{"compound": "LaPt4", "space_group": "I4/mmm", "method": "MS-B86bl", "E_f [eV atom⁻¹]": -0.5}
{"compound": "orthorhombic UB2C", "method": "rVV10+SOC", "remark": "doubtful: it includes the strain energy of another functional's geometry", "E_f [eV atom⁻¹]": -0.5}
{"compound": "Si3Te4", "space_group": "C2/m", "method": "DFT-PBEsol", "E_f [eV atom⁻¹]": 0.1}
{"compound": "FeGa", "space_group": "R-3m", "method": "DFT-r2SCAN", "E_f [eV atom⁻¹]": -0.1}
{"compound": "Sr2Li3AgAl2Se8", "space_group": "P2", "method": "DFT-r2SCAN", "remark": "doubtful: it includes the strain energy of another functional's geometry", "E_f [eV atom⁻¹]": -1.3}
{"compound": "NiSe", "space_group": "P63/m", "expt.": "NiSe (phase not stated): formation enthalpy -14.1 kcal/mol, or -0.306 eV/atom (298 K)", "method": "DFT-PBEsol", "E_f [eV atom⁻¹]": -0.3}
{"compound": "Pb4SnSe4Te", "space_group": "Cm", "method": "DFT (LDA)", "remark": "doubtful: it includes the strain energy of another functional's geometry", "E_f [eV atom⁻¹]": -0.5}
{"compound": "Ca3Sn2O7", "space_group": "Cmc21", "method": "DFT-PBEsol", "E_f [eV atom⁻¹]": -2.5}
{"compound": "Cd3Zn2S3Te2", "space_group": "Cm", "method": "vdW-DF2", "remark": "doubtful: it includes the strain energy of another functional's geometry", "E_f [eV atom⁻¹]": -0.6}
{"compound": "Sc4BBr3Cl2", "space_group": "C2/m", "method": "DFT-HSE06", "remark": "doubtful: it includes the strain energy of another functional's geometry", "E_f [eV atom⁻¹]": -1.7}
{"compound": "Ta12Ir3Rh", "space_group": "Fm-3", "method": "DFT-r2SCAN", "E_f [eV atom⁻¹]": -0.5}
{"compound": "Mg5Pd4Ni", "space_group": "P4/mmm", "method": "DFT-HSE06", "remark": "doubtful: it includes the strain energy of another functional's geometry", "E_f [eV atom⁻¹]": -0.7}
{"compound": "Ag4CuAuV2Te8", "space_group": "I-4m2", "method": "DFT-r2SCAN", "E_f [eV atom⁻¹]": -0.2}
{"compound": "TaRh2Zn", "space_group": "I4/mmm", "method": "DFT-r2SCAN", "E_f [eV atom⁻¹]": -0.6}
{"compound": "nickel diantimonide (NiSb2)", "space_group": "Pa-3", "expt.": "NiSb2 (ε, Pnnm): formation enthalpy -74.1 kJ/mol, or -0.256 eV/atom", "method": "BEEF-vdW", "remark": "doubtful: it includes the strain energy of another functional's geometry", "E_f [eV atom⁻¹]": -0.1}
{"compound": "Sr4PbSe5", "space_group": "I4/m", "method": "DFT-HSE06", "E_f [eV atom⁻¹]": -1.9}
{"compound": "Lu2C3N6", "space_group": "R32", "method": "DFT-r2SCAN", "E_f [eV atom⁻¹]": -0.9}
{"compound": "Fe2Co5Si", "space_group": "Pbam", "method": "DFT-PBEsol", "E_f [eV atom⁻¹]": -0.2}
{"compound": "UWC2", "space_group": "Pnma", "method": "MS-B86bl", "remark": "doubtful: it includes the strain energy of another functional's geometry", "E_f [eV atom⁻¹]": -0.3}
{"compound": "Ti4Co2Al5", "space_group": "P2/m", "method": "DFT-r2SCAN", "E_f [eV atom⁻¹]": -0.4}
{"compound": "Nb2Mo", "space_group": "I4/mmm", "method": "DFT-HSE06", "remark": "doubtful: it includes the strain energy of another functional's geometry", "E_f [eV atom⁻¹]": -0.1}
{"compound": "CuInSTe", "space_group": "Cc", "method": "r²SCAN+rVV10", "E_f [eV atom⁻¹]": -0.5}
{"compound": "CuIn", "space_group": "I4/m", "method": "DFT-PBEsol", "E_f [eV atom⁻¹]": 0.1}
{"compound": "ZrVMoGe2", "space_group": "Pmc2_1", "method": "DFT (LDA)", "E_f [eV atom⁻¹]": -0.4}
{"compound": "YCu2Ga2", "space_group": "P4/nmm", "method": "DFT-HSE06", "remark": "doubtful: it includes the strain energy of another functional's geometry", "E_f [eV atom⁻¹]": -0.5}
{"compound": "KSnH", "space_group": "Ama2", "method": "DFT-PBEsol", "E_f [eV atom⁻¹]": -0.2}
{"compound": "Ti6MoWSi8", "space_group": "Cmmm", "method": "DFT (LDA)", "remark": "doubtful: it includes the strain energy of another functional's geometry", "E_f [eV atom⁻¹]": -0.5}
{"compound": "TiRhCoSn", "space_group": "F-43m", "method": "DFT-r2SCAN", "remark": "not the ground state", "E_f [eV atom⁻¹]": -0.6}
{"compound": "Zr4AsSe5", "space_group": "C2/m", "method": "TM", "remark": "doubtful: it includes the strain energy of another functional's geometry", "E_f [eV atom⁻¹]": -1.4}
{"compound": "ZrGe2O6", "space_group": "P-31m", "method": "SevenNet-0 (machine-learned potential)", "E_f [eV atom⁻¹]": -2.2}
{"compound": "Pd2Au3In2", "space_group": "C2/m", "method": "MACE-MPA-0 (machine-learned potential)", "E_f [eV atom⁻¹]": -0.3}
{"compound": "W2C3", "space_group": "Imm2", "method": "DFT-PBEsol", "E_f [eV atom⁻¹]": 0.7}